Calculated properties

compound, symmetry, system, theory, remark, result, experimental value
(0001) hexagonal CrSn2 surface, P6_222, 5.0 Å film, GGA-PBEsol, -, theoretical bandgap energy 0.0 eV, -
trigonal InAlCO, P3m1, -, GGA-PBEsol, without LO-TO splitting, top zone-centre optical mode 621 cm⁻¹, -
monoclinic Ag2InSn, P2_1/m, -, GGA-PBEsol, -, minimum interatomic distance 2.874 Å, -
(110) rock salt AlN surface, -, 5.7 Å film, GGA-PBEsol, -, ionization potential 4.7 eV, "AlN (P63mc): ionisation energy 9.5 eV (air-exposed epitaxial film, unchanged after sputter and anneal, synchrotron ARUPS)"
trigonal PtSeTe, P3m1, -, PET-OMAD-S (machine-learned potential), -, V/N 22 Å³/atom, -
YInAlN3, P3m1, "neutral N vacancy (next to 3 Al and 3 Y), 24-atom cell, from the pure elements", r²SCAN, doubtful: it includes the strain energy of another functional's geometry, formation energy E_f 4.4 eV, -
(100) tetragonal LiBeAs surface, P4/nmm, 11.2 Å film, GGA-PBE, doubtful: it includes the strain energy of another functional's geometry, surface energy per unit area 0.6 J/m², -
C49 TiSi2, Cmcm, -, revPBE, -, density of electronic states g(E) within roughly 0.2 eV on either side of the Fermi level 0.255 states/eV per atom, -